Formula  Symmetry  Method  ΔH_f [eV per atom]  experimental value
Rb2Tc3Se6  C2/c  r2SCAN+rVV10  -0.88  -
CuO₅PuSr  C2/c, no. 15  r²SCAN  -2.33  -
C₆H₅N₂Cl  P-1, no. 2  r2SCAN+rVV10  -0.04  -
GaHfV  Imma, no. 74  r²SCAN  -0.40  -
NiPtRhV  I-4m2, no. 119  r²SCAN  -0.43  -
Cu₂F₇Fr₂  C2/m, no. 12  r²SCAN  -2.19  -
Ag2Au2Zn  C2/c  r²SCAN  -0.10  -
MnNb4O12  P1  r2SCAN+U  -2.74  -
CmFeAsO  P4/nmm, no. 129  r²SCAN  -1.87  -
AgBe₄O₇Sb  P6₃mc, no. 186  r²SCAN  -2.29  -
O₂Si  Pmmn, no. 59  r²SCAN  -3.00  O2Si (low quartz (α-quartz), P3121): formation enthalpy = -910.9 kJ/mol (298 K)
GeO₄PbSr  P2₁2₁2₁, no. 19  r²SCAN  -2.17  -
Ba₃Ir₄Sn₁₆  I4/mmm, no. 139  r²SCAN  -0.38  -
Pd₇Zr  Fm-3m, no. 225  r²SCAN  -0.43  -
Ga₂In₆Mg  Immm, no. 71  r²SCAN  0.02  -
Ba₂GaPd₆Sb  R-3m, no. 166  r²SCAN  -0.66  -
PtRu₂Sc₃  P-3m1, no. 164  r²SCAN  -0.90  -
BiCa₄S₂  Cmcm, no. 63  r2SCAN+rVV10  -1.74  -
RbTl2CdCl5  Immm  r2SCAN+rVV10  -1.51  -
CCo₂HfSi  Cmcm, no. 63  r²SCAN  -0.50  -
CdCl₅RbSn  C2/c, no. 15  r2SCAN+rVV10  -1.51  -
SrLaMg2Co  P4/mmm  r²SCAN  0.00  -
Br₆SnZr  C2/m, no. 12  r2SCAN+rVV10  -1.27  -
BCa₂FN₂  Pnma, no. 62  r²SCAN  -2.10  -
MnO₉P₃Tl  Pnma, no. 62  r2SCAN+U  -2.31  -
AsBi₃La₄  Cmmm, no. 65  r2SCAN+rVV10  -1.41  -
S₃SiTe₃Y₈  R-3m, no. 166  r2SCAN+rVV10  -1.68  -
Ga₂Pd₃Pt₃  Pmmm, no. 47  r²SCAN  -0.45  -
Ba₄MnSb₄  P4₂/nmc, no. 137  r2SCAN+rVV10  -1.04  -
CsSmSe4  P4/nbm  r2SCAN+rVV10  -1.40  -
CoFe₇  R-3m, no. 166  r²SCAN  -0.06  -
Cl₆CsSnTi  C2, no. 5  r2SCAN+U+rVV10  -1.73  -